Calculated properties

TiHfSi4 (Amm2) was studied in DFT (PBE), where its formation energy equals -0.56 eV atom⁻¹.

Cu4AgRh (Cm) was studied in PET-OMat-S (machine-learned potential), where its formation energy equals 0.09 eV atom⁻¹.

MoNb3S7Se (P3m1) was studied in SCAN (remark: doubtful: it includes the strain energy of another functional's geometry), where its formation energy equals -1.12 eV atom⁻¹.

Within DFT-LDA, AlNbAs2Cl2 (P2/m) (remark: doubtful: it includes the strain energy of another functional's geometry) is found to have a formation energy of -0.60 eV atom⁻¹.

RuGdC4 (Pbam) was studied in PBE+U, where its formation energy equals 0.55 eV atom⁻¹.

Zr2Rb2O5 (P4/mmm) was studied in SevenNet-0 (machine-learned potential), where its formation energy equals -2.67 eV atom⁻¹.

Within DFT (PBEsol), GaBAl4N6 (Cm) is found to have a formation energy of -1.18 eV atom⁻¹.

InGa2AlO6 (Cm) was studied in MACE-MPA-0 (machine-learned potential), where its formation energy equals -2.20 eV atom⁻¹.

Al3PAs2 (P3m1) was studied in revPBE+D3(BJ), where its formation energy equals -0.43 eV atom⁻¹.

Within r2SCAN meta-GGA, Sn3Cd3Zn2O8 (C2) is found to have a formation energy of -1.23 eV atom⁻¹.

Within DFT (PBE), InAl3B2N6 (P3m1) is found to have a formation energy of -0.62 eV atom⁻¹.

NbTaNa2As4 (C2/m) was studied in PET-OMat-S (machine-learned potential) (remark: doubtful: it relaxed to a cell whose proportions differ from the given one's by over 8%), where its formation energy equals -0.40 eV atom⁻¹.

InScAlN3 (Imm2) was studied in DFT (PBEsol), where its formation energy equals -0.98 eV atom⁻¹.

Within DFT (PBE), Ruddlesden-Popper Zr2Ba3S7 (I4/mmm) (remark: doubtful: it includes the strain energy of another functional's geometry) is found to have a formation energy of -1.88 eV atom⁻¹.

Within r2SCAN+rVV10, a 2D form of GeSe2 (remark: doubtful: it includes the strain energy of another functional's geometry) is found to have a formation energy of -0.10 eV atom⁻¹.

Within vdW-DF, In5CuNi4 (P4/m) is found to have a formation energy of 0.11 eV atom⁻¹.

TiZrSr2O6 (Amm2) was studied in DFT (PBEsol), where its formation energy equals -3.31 eV atom⁻¹.

Hf3S4Se2 (P-3m1) (P-3m1 ordered phase, 17% dissimilar pairs) was studied in PBE+D3(BJ), where its formation energy equals -1.57 eV atom⁻¹.

Ga8Se5S3 (P3m1) was studied in r2SCAN+D3(BJ)-ATM (remark: doubtful: it includes the strain energy of another functional's geometry), where its formation energy equals -0.73 eV atom⁻¹.

Zr5C2N3 (I4/mmm) was studied in MACE-MPA-0 (machine-learned potential), where its formation energy equals -1.43 eV atom⁻¹.

VNbTiN3 (P-6m2) (P-6m2 ordered phase, 0% dissimilar pairs) was studied in PET-OMat-S (machine-learned potential), where its formation energy equals -1.25 eV atom⁻¹.

In4CdAs4S (R3m) was studied in SCAN (remark: doubtful: it includes the strain energy of another functional's geometry), where its formation energy equals -0.40 eV atom⁻¹.

Within PET-OMat-S (machine-learned potential), Nb2ZnSe6 (P42/mnm) is found to have a formation energy of -0.48 eV atom⁻¹.

Pb2AuNiMn2 (R3m) was studied in revPBE (remark: doubtful: it includes the strain energy of another functional's geometry), where its formation energy equals 0.14 eV atom⁻¹.

Within DFT-LDA, FeCrSeTe (P3m1) (remark: doubtful: it includes the strain energy of another functional's geometry) is found to have a formation energy of 0.07 eV atom⁻¹.

Within DFT (PBEsol), GaIn4As3Sb2 (Cm) is found to have a formation energy of -0.14 eV atom⁻¹.

Ga6PAs5 (P3m1) was studied in PW91 (remark: doubtful: it includes the strain energy of another functional's geometry), where its formation energy equals -0.35 eV atom⁻¹.

BiNbSrKO6 (F-43m) was studied in r2SCAN meta-GGA, where its formation energy equals -2.35 eV atom⁻¹.

Within DFT (PBE), SnZn4GeSi2N8 (P1) (remark: doubtful: it includes the strain energy of another functional's geometry) is found to have a formation energy of -0.35 eV atom⁻¹.

Sn2AuCu2In (I4mm) was studied in DFT (PBEsol), where its formation energy equals -0.04 eV atom⁻¹.

AlPtMo6 (Pm-3) was studied in MACE-MPA-0 (machine-learned potential), where its formation energy equals -0.16 eV atom⁻¹.

AlY3O6 (R3) was studied in rSCAN (remark: doubtful: it includes the strain energy of another functional's geometry), where its formation energy equals -3.69 eV atom⁻¹.